Calculated properties

Crystal, Space group, Method, Remark, Result
CaNi2O3(O2), "Pmmn, no. 59", r2SCAN+U, -, max. atomic moment 0.97 Bohr magnetons; saturation magnetic polarisation Js 0.00 T; energy change from FM to the most stable non-FM ordering -9 meV per magnetic atom
TiNi2Pt10Zn3, "P4/mmm, no. 123", r2SCAN, -, max. atomic moment 0.88 Bohr magnetons; saturation magnetic polarisation Js 0.00 T; modulus of the electron spin polarization P(EF) 0.00 %; energy change from FM to the most stable non-FM ordering -6 meV per magnetic atom
Fe2W2MoO12, "Pbcn, no. 60", r2SCANh, -, max. atomic moment 4.03 Bohr magnetons; saturation magnetic polarisation Js 0.00 T; energy change from FM to the most stable non-FM ordering -9 meV per magnetic atom
Pt3Au, "P-3m1, no. 164", r2SCAN, the magnetic order is undecided, max. atomic moment 0.34 Bohr magnetons; saturation magnetic polarisation Js 0.13 T; modulus of the electron spin polarization P(EF) 18 %; energy change from FM to the most stable non-FM ordering 1 meV per magnetic atom
BaSr6GdMg8O16, "Pm, no. 6", r2SCAN, -, max. atomic moment 7.06 Bohr magnetons; saturation magnetic polarisation Js 0.00 T; energy change from FM to the most stable non-FM ordering -49 meV per magnetic atom
Ca7MgMn15BeP16, P1, r2SCAN, -, max. atomic moment 3.87 Bohr magnetons; saturation magnetic polarisation Js 0.08 T; energy change from FM to the most stable non-FM ordering -407 meV per magnetic atom
Cu6TaO8, "I422, no. 97", r2SCAN, -, max. atomic moment 0.46 Bohr magnetons; saturation magnetic polarisation Js 0.00 T; modulus of the electron spin polarization P(EF) 0.00 %; energy change from FM to the most stable non-FM ordering -35 meV per magnetic atom
Fe2Pd, "P6_3/mmc, no. 194", r2SCAN, -, max. atomic moment 2.92 Bohr magnetons; saturation magnetic polarisation Js 1.75 T; modulus of the electron spin polarization P(EF) 60 %; energy change from FM to the most stable non-FM ordering 97 meV per magnetic atom
LiV6O7, "R-3, no. 148", r2SCAN, -, max. atomic moment 1.96 Bohr magnetons; saturation magnetic polarisation Js 0.00 T; modulus of the electron spin polarization P(EF) 0.00 %; energy change from FM to the most stable non-FM ordering -341 meV per magnetic atom
Ca8Gd15AuO32, Cm, r2SCAN, the magnetic order is undecided, max. atomic moment 6.86 Bohr magnetons; saturation magnetic polarisation Js 0.59 T; energy change from FM to the most stable non-FM ordering -1 meV per magnetic atom
Ba5VMo4O20, "P-1, no. 2", r2SCAN+U, the magnetic order is undecided, max. atomic moment 0.60 Bohr magnetons; saturation magnetic polarisation Js 0.00 T
Fe10Al6B, P-31m, r2SCAN, -, max. atomic moment 2.54 Bohr magnetons; saturation magnetic polarisation Js 1.30 T; modulus of the electron spin polarization P(EF) 49 %; energy change from FM to the most stable non-FM ordering 106 meV per magnetic atom
Zn14AuHf13O42, "P1, no. 1", HSE06, the magnetic order is undecided, max. atomic moment 0.37 Bohr magnetons; saturation magnetic polarisation Js 0.01 T
SrRhAsF, "P4/nmm, no. 129", r2SCAN, the magnetic order is undecided, max. atomic moment 0.29 Bohr magnetons; saturation magnetic polarisation Js 0.06 T; modulus of the electron spin polarization P(EF) 34 %; energy change from FM to the most stable non-FM ordering 0.0 meV per magnetic atom
MnV2Se3, "P-6m2, no. 187", r2SCAN, -, max. atomic moment 4.38 Bohr magnetons; saturation magnetic polarisation Js 0.00 T; energy change from FM to the most stable non-FM ordering -171 meV per magnetic atom
Hf29TiO32N18, "Cm, no. 8", r2SCAN, the magnetic order is undecided, max. atomic moment 1.19 Bohr magnetons
Mn4GeSb, "P4mm, no. 99", r2SCAN, -, max. atomic moment 4.02 Bohr magnetons; saturation magnetic polarisation Js 0.00 T; modulus of the electron spin polarization P(EF) 0.00 %; energy change from FM to the most stable non-FM ordering -75 meV per magnetic atom
Ni17Rh2O20, "P1, no. 1", r2SCAN+U, -, max. atomic moment 1.67 Bohr magnetons; saturation magnetic polarisation Js 0.06 T; energy change from FM to the most stable non-FM ordering -90 meV per magnetic atom
Ce7Cu2O16, "Fddd, no. 70", r2SCAN+U, the magnetic order is undecided, max. atomic moment 0.61 Bohr magnetons; saturation magnetic polarisation Js 0.00 T; energy change from FM to the most stable non-FM ordering -1 meV per magnetic atom
MoCoZn, "F-43m, no. 216", r2SCAN, -, max. atomic moment 0.81 Bohr magnetons; saturation magnetic polarisation Js 0.00 T; modulus of the electron spin polarization P(EF) 0.00 %; energy change from FM to the most stable non-FM ordering -24.6 meV per magnetic atom
MnScN2, "C2/m, no. 12", r2SCAN, -, max. atomic moment 3.19 Bohr magnetons; saturation magnetic polarisation Js 0.00 T; energy change from FM to the most stable non-FM ordering -126.3 meV per magnetic atom
Sc2MnAl3, "P6_3/mmc, no. 194", r2SCAN, -, max. atomic moment 3.48 Bohr magnetons; saturation magnetic polarisation Js 0.37 T; modulus of the electron spin polarization P(EF) 1 %; energy change from FM to the most stable non-FM ordering 9 meV per magnetic atom
Ti15S28, "P321, no. 150", r2SCAN+rVV10, the magnetic order is undecided, max. atomic moment 0.14 Bohr magnetons; saturation magnetic polarisation Js 0.00 T; modulus of the electron spin polarization P(EF) 2 %; energy change from FM to the most stable non-FM ordering 0.0 meV per magnetic atom
Co8Pt16BP3, "P4mm, no. 99", r2SCAN, the magnetic order is undecided, max. atomic moment 2.31 Bohr magnetons; saturation magnetic polarisation Js 0.00 T; modulus of the electron spin polarization P(EF) 0.00 %; energy change from FM to the most stable non-FM ordering -3 meV per magnetic atom